{"compound": "yttrium gold copper germanide (Y2AuCuGe2)", "space_group": "P3m1", "method": "AM05", "DOS within ~0.2 eV of E_F [states/eV per atom]": 0.208}
{"compound": "intermetallic MgRh2In", "space_group": "Fm-3m", "method": "DFT (r2SCAN)", "volume [A^3/atom]": 15.6}
{"compound": "Al6P3As2Sb", "space_group": "P-4m2", "method": "PBEsol+D3", "remark": "doubtful: it includes the strain energy of another functional's geometry", "formation enthalpy [eV/atom]": -0.41}
{"compound": "tungsten vanadium nitride (W5VN6)", "space_group": "P-6m2", "method": "optB86b-vdW", "DOS within ~0.4 eV of E_F [states/eV per atom]": 0.505}
{"compound": "NaLaSn2O6", "space_group": "R3", "system": "on the lattice of NaLaTi2O6", "method": "HSE12s", "remark": "without LO-TO splitting", "top zone-centre optical mode [1/cm]": 930}
{"compound": "H2SeCl", "space_group": "P1", "method": "HSE06+D3(BJ)", "calculated min. direct gap [eV]": 4.115}
{"compound": "Sr2Rh", "space_group": "Fm-3m", "method": "MS2", "DOS within ~0.2 eV of E_F [states/eV per atom]": 0.957, "average Fermi velocity [10⁵ m/s]": 3.304}
{"compound": "YRuRhAs2", "space_group": "I-4m2", "method": "DFT (PBEsol)", "DOS within ~0.2 eV of E_F [states/eV per atom]": 0.453, "Voigt–Reuss–Hill shear modulus [GPa]": 58.58, "aggregate Young's modulus Y (VRH) [GPa]": 155.4, "single-crystal elastic constant C11 [GPa]": 247.7, "single-crystal elastic constant C12 [GPa]": 108.8, "single-crystal elastic constant C13 [GPa]": 106.2}
{"compound": "YTlSSe", "space_group": "P-6m2", "system": "uniaxially strained by -2.4% along [0001]", "method": "DFT (r2SCAN)", "calculated min. direct gap [eV]": 2.592}
{"compound": "NiIn2", "space_group": "I4/mcm", "method": "DFT (r2SCAN)", "volume [A^3/atom]": 18.5}
{"compound": "intermetallic MgHfZnGa", "space_group": "Pmmm", "method": "rVV10", "volume [A^3/atom]": 18.0}
{"compound": "TiCrC2", "space_group": "R3m", "method": "DFT (r2SCAN)", "formation enthalpy [eV/atom]": -0.43}
{"compound": "gallium aluminum phosphide (GaAl2P3)", "space_group": "I-4m2", "system": "+2.4% [001] uniaxial strain, lateral dimensions fixed", "method": "DFT-LDA", "calculated E_gap [eV]": 1.43}
{"compound": "intermetallic Mn5Pt", "space_group": "Cmmm", "method": "DFT (PBEsol)", "remark": "doubtful", "DOS within ~0.2 eV of E_F [states/eV per atom]": 0.911, "spin polarisation in the vicinity of the Fermi level [%]": 11.40, "Voigt–Reuss–Hill shear modulus [GPa]": 134.0, "aggregate Young's modulus Y (VRH) [GPa]": 322.8, "largest single-site spin moment (m_max) [μB]": 2.228, "polycrystalline Poisson's ratio ν (Hill average)": 0.205}
{"compound": "intermetallic CuAl5", "space_group": "P-3m1", "system": "with the lattice vectors of AgAl5", "method": "HSE12s", "DOS within ~0.2 eV of E_F [states/eV per atom]": 0.365}
{"compound": "copper mercury gallium selenide (CuHg2GaSe4)", "space_group": "I-4", "method": "PET-OMat-S (machine-learned potential)", "Voigt–Reuss–Hill shear modulus [GPa]": 19.39, "aggregate Young's modulus Y (VRH) [GPa]": 51.53, "single-crystal elastic constant C11 [GPa]": 66.33, "single-crystal elastic constant C12 [GPa]": 43.48, "single-crystal elastic constant C13 [GPa]": 42.20, "single-crystal elastic constant C33 [GPa]": 63.11}